formula & space group & case & method & remark & result \\
\hline
AlPt & No. 198 & unsupported 1.72-nm-thick nanosheet with (110) faces, made, 30 atomic layers thick, Al outermost and Al/Pt second on each side, 0.65 Å apart before relaxation, current in the [1-10] direction at 300 K & PBEsol on rescaled r2SCAN geometries & not checked against measurements & width-normalized ballistic conductance at ΔE$_{F}$ = -0.2 eV 7.20 G₀/nm; width-normalized ballistic conductance at ΔE$_{F}$ = -0.1 eV 7.75 G₀/nm; width-normalized ballistic conductance at ΔE$_{F}$ = +0.1 eV 8.13 G₀/nm; width-normalized ballistic conductance at ΔE$_{F}$ = +0.2 eV 7.34 G₀/nm \\
amorphous InGaZnO4 & - & Zn atom (bonded to 4 O; 3.07 Å from the defect) at an O vacancy holding one H (charge -1; as H on metal; the missing O was bonded to 2 In and 2 Zn; nearest metals Zn at 1.6 Å, Zn at 2.2 Å, In at 2.3 Å, In at 2.6 Å and Zn at 3.1 Å) & r2SCAN meta-GGA & not checked against measurements; a learned potential made the glass; it may ionize in a larger cell; metals trap two of the electrons, and in HSE06 such forms are almost never as stable as charge +1; includes a lasting rearrangement of the glass; without the cell's charged background, about 0.2 eV higher per unit of positive charge; with the core hole its sign may differ & initial-state zinc 1s core-electron binding energy minus its mean value in the film without defects 0.32 eV; initial-state ΔBE(Zn 1s) vs. the same atom without the defect 0.16 eV \\
amorphous Al2O3 with 7.2 OH per nm² & - & surface O atom (bonded to H and Al, and to B of the adsorbate; 0.2 Å below the adsorbate-free surface's top heavy atom) beside intact adsorbed BF3, coverage 0.90 per nm² & r2SCAN ΔSCF on r2SCAN+rVV10 geometries & its lab check passed, but had no case like this; one small patch, and a learned potential made the glass; the surface is metastable, as it has a lower form; a bond of the surface opens & O 1s core-electron binding energy (CEBE) from the adsorbate-free substrate's vacuum level on a scale anchored to one measured line 539.04 eV; O 1s BE shift from the substrate signal 3.01 eV; O 1s initial-state shift vs. the substrate line 1.73 eV; final-state component of the O 1s CLS (referenced to the substrate line) 1.28 eV \\
PH3 adsorbed on diamond(100)-(2×1), with one H on each dimer atom & - & coverage 0.99 per nm², intact & rev-vdW-DF2//r2SCAN+rVV10 & not checked against measurements & electronic adsorption energy ΔE$_{ads}$, exothermic negative -0.15 eV \\